Y3ScO6 (R-3), In substituting for Sc (site 1 of 2), 1 in 4 by PBEsol → calculated widest band gap in the vicinity of the Fermi level 4.305 eV, calculated energy separation between the highest filled and lowest empty states 4.305 eV
ZnN6 (C2), C substituting for N (site 6 of 8), 8.33% C by TASK → cell spin magnetic moment 1 μB, maximum local spin moment 0.513 μB